1. cubic BaSrCaMoO6 (No. 216): DFT-PBE mixing energy relative to Ba2CaMoO6 and Sr2CaMoO6 in the Fm-3m structure 2.460 meV/atom
2. tetragonal ordered Ba1.5Sr0.5CaMoO6 (No. 115): DFT-PBE (remark: doubtful: the cell and its end members may not have kept one structure) mixing energy relative to Ba2CaMoO6 and Sr2CaMoO6 in the Fm-3m structure 0.996 meV/atom